First-principles data

ordered In₀.₇₅Ga₀.₂₅Sb [I4̄2m] / r²SCAN / calculated energy of the lowest unoccupied state relative to the highest occupied state 0.075 eV
Pt-Pd compound Pt₂Pd₇ [P3̄1m], (112̄0) surface, 7.1 Å thick film / HSE06 (remark: doubtful: it includes the strain energy of another functional's geometry) / surface energy σ 1.62 J m⁻²
AgAlSTe [Cc] / PBEsol (remark: doubtful) / static dielectric constant 10.0
zinc selenide [Fm3̄m] / EV93 / reflectance (589 nm) 34.02 % / refractive index at a wavelength of 589 nm 3.789 / imaginary part of the refractive index at 589 nm 0.195 / refractive index at a wavelength of 193 nm 1.179 / imaginary part of the refractive index at 193 nm 2.252 [experiment: ZnSe (phase not stated): refractive index = 2.39 (single crystal, at 10600 nm, cubic)]
strontium aluminum vanadium oxide (SrAlVO₅) [C2/c], neutral vanadium-on-strontium antisite defect, pure-element reservoirs, 32-atom supercell / HSE06 / defect formation enthalpy ΔHf 2.44 eV
La2Sn2O7 [Fd-3m], Sr substituting for La, 1 in 8 / r2SCAN+D3(BJ)-ATM (remark: doubtful: the moment doesn't fit the electron count, so bands are partly filled on this k-mesh) / calculated largest spacing between adjacent energy levels near the Fermi level 3.552 eV / calculated energy of the lowest unoccupied state relative to the highest occupied state 0.000 eV [experiment: undoped La2Sn2O7 (pyrochlore, Fd-3m): band gap = 4.5 eV]
W-Rh compound WRh₅ [Amm2], (010) surface, 8.2 Å thick film / PBEsol / surface energy σ 3.13 J m⁻²
Mg-La-Al compound MgLa₂Al₇ [P4̄m2], Pb_Al (site 2 of 5), 1-in-28 replacement / WC (remark: doubtful: it includes the strain energy of another functional's geometry) / substitution energy 0.97 eV
Hf-Fe-Ni compound Hf₆FeNi [C2/m], V_Hf[0] (12-fold site), pure-element reservoirs, 32-atom supercell / HSE06 (remark: doubtful: it includes the strain energy of another functional's geometry) / defect formation enthalpy ΔHf 2.57 eV
T′-lanthanum cuprate, W_La, 1-in-10 replacement / PBEsol / lattice parameter along the a axis 3.965 Å / cell parameter along the c axis 12.06 Å / mean distance between the dopant and its 4 nearest neighbours 1.930 Å / volumetric strain based on volume per atom -3.350 %
strontium tungsten gallium oxide (SrWGaO₅) [C2/c], Nb_W, 1-in-4 replacement / r²SCAN / near-Fermi-level density of states (DOS, window half-width ≈ 0.4 eV) 0.278 states/eV per atom
cesium iron gallium fluoride (CsFeGaF₆) [P312] / PET-OMat-S (machine-learned potential) / stiffness matrix element C44 11.64 GPa / Poisson's ratio (Voigt–Reuss–Hill average) 0.324 / longitudinal wave speed cL in a polycrystal 3.662 km/s / S-wave velocity of the polycrystalline material 1.868 km/s / Debye temperature ΘD from the average sound velocity 234.4 K
Sb₂Te₅ [C2/m], two-dimensional crystal, 3-layer stack / MS-PBEl / ionization potential (IP) 4.88 eV
scandium nickel silicide (ScNi₂Si) [P6₃/mmc], Si_Ni[0], pure-element reservoirs, 32-atom supercell / r²SCAN / defect formation enthalpy ΔHf 0.37 eV
molybdenum aluminum carbide (Mo₂AlC) [R3m], (112̄0) surface, 7.5 Å thick film / r²SCAN / calculated band gap 0.00 eV
barium vanadium nickel arsenide (BaVNiAs₂) [I4̄m2] / PET-OMat-S (machine-learned potential) / volume 21.4 Å³ per atom
potassium thallium chloride (KTlCl₄) [I4₁/a], (001) surface, 15.1 Å thick film / mBEEF / EA 5.24 eV
HfTi₂C₂N [P3m1], V_C[0] (next to 6 Ti), pure-element reservoirs, 54-atom supercell / rev-vdW-DF2 (remark: doubtful: it includes the strain energy of another functional's geometry) / defect formation enthalpy ΔHf 1.31 eV
Co-Ga-Al compound Co₃Ga₂Al [P4/mmm], V_Co[0] (next to 4 Al and 4 Ga), 24-site supercell / PBEsol / average outward relaxation of the first-neighbor shell around the defect -0.062 Å / largest host-atom relaxation distance 0.075 Å
AlP3 [R-3m], (11-20) surface, 10.6 Å film / HSE06 / ionization potential (IP) 5.43 eV
cesium rubidium bismuth oxide (CsRbBi₂O₅) [P1] / PBEsol / modulus of rigidity (Hill average) 8.89 GPa / aggregate Young's modulus Y (VRH) 23.63 GPa / maximum phonon frequency at Γ (simulation cell) 534.6 1/cm / Poisson's ratio (Voigt–Reuss–Hill average) 0.329 / longitudinal wave speed cL in a polycrystal 2.448 km/s / S-wave velocity of the polycrystalline material 1.235 km/s
GeSbTe₃ [R3̄] / HSE06+D3 / volume 32.7 Å³ per atom
Ti-Nb-Mo compound TiNb₂Mo₃ [Amm2], (010) surface, 6.8 Å thick film / HISS+SOC / WF 4.79 eV
Y-Au-Al compound YAu₈Al₂ [C2/m] / r²SCAN / near-Fermi-level density of states (DOS, window half-width ≈ 0.4 eV) 0.279 states/eV per atom
Au4Ag5In, (100) film, about 7 Å thick (on the ordered crystal's own axes), with Cu for the outermost Ag / HSE06 (remark: doubtful) / near-Fermi-level density of states (DOS, window half-width ≈ 0.2 eV) 0.222 states/eV per atom
Y6Ga2Al [P-62m], (10-10) surface, 13.5 Å film / PBEsol / surface energy σ 1.07 J m⁻²
Ni-Cu compound Ni₂Cu₇ [P3̄1m] / PBEsol / near-Fermi-level density of states (DOS, window half-width ≈ 0.4 eV) 0.577 states/eV per atom
Sr-Ru-Ga compound SrRuGa [P4/nmm] / HSE06 / near-Fermi-level density of states (DOS, window half-width ≈ 0.2 eV) 0.371 states/eV per atom
Ru-Ga compound RuGa [P4/mmm], In_Ga, 6.25% In-doped, under -1.5% (001) epitaxial strain / LDA / near-Fermi-level density of states (DOS, window half-width ≈ 0.4 eV) 0.818 states/eV per atom
pyrite-type SiN₂, Au_Si, 1-in-8 replacement / LDA (remark: doubtful: it includes the strain energy of another functional's geometry) / substitution energy 8.03 eV
platinum boride (Pt₂B) [P6₃/mmc], Au_Pt, 1-in-16 replacement / r²SCAN / lattice parameter along the a axis 2.951 Å / cell parameter along the c axis 10.29 Å / mean distance between the dopant and its 3 nearest neighbours 2.373 Å / volumetric strain based on volume per atom 1.078 %
Ta-Nb-Co compound TaNb₅Co₇ [R3m] / PBEsol / stiffness matrix element C33 427.4 GPa / stiffness matrix element C44 90.37 GPa / Poisson's ratio (Voigt–Reuss–Hill average) 0.300